Calculated properties

## indium aluminum arsenide InAl₂As₃ (Cmc2₁, #36), (100)-oriented surface, 12.3-Å-thick slab
SCAN+rVV10 results
E_vac − E_VBM: 5.59 eV

## Cs2Al2P2S (C2/m), (010) surface, 9.9 Å film
LDA results
calculated minimum vertical band gap: 1.545 eV